YAlN2 (space group Pna21), (010) surface, 10.5 Å film by DFT-PBEsol → electron affinity χ 1.86 eV
orthorhombic Al<sub>6</sub>As<sub>5</sub>Sb (space group Pmm2, no. 25), neutral missing Al atom (site 3 of 4), 72-atom supercell by DFT-PBEsol → theoretical largest spacing between adjacent energy levels near the Fermi level 0.853 eV, theoretical energy gap between occupied and unoccupied states 0.000 eV
orthorhombic YWB<sub>4</sub>(010) slab (space group Pbam, no. 55), 11.6 Å thin film by r2SCAN+D3(BJ) → vacuum work function 4.36 eV
wurtz-stannite AgCd<sub>2</sub>GaS<sub>4</sub>, Co atom occupying a Ga lattice site, substitution level 1/4 by N12 (remark: doubtful: it includes the strain energy of another functional's geometry) → substitutional energy 2.62 eV